Crystal & Case & Theory & Remark & log10(net TOF / s⁻¹) at 150 °C, without competing reactions & log10(net TOF / s⁻¹) at 250 °C, without competing reactions & log10(net TOF / s⁻¹) at 350 °C, without competing reactions \\
\hline
amorphous HfO2 with 6.7 OH per nm² & reaction O-H* + HfCp(NMe2)3 → O-Hf(C5H5)(NMe2)2* + HNMe2 (HfCp(NMe2)3 = (cyclopentadienyl)tris(dimethylamido)hafnium) at a full inhibitor layer of 1-octanethiol (bound by OctSH + OH* → C8H17S* + H2O; 4.2 per nm²), 1.19 nm² cell, gas at 10 Pa & transition-state theory on r²SCAN+rVV10 & not checked against measurements; from a constrained structure, not a true saddle; one patch of a glass that a learned potential made; the final products' energy is unknown; with estimated vibrations & -149.3 & -122.2 & -103.7 \\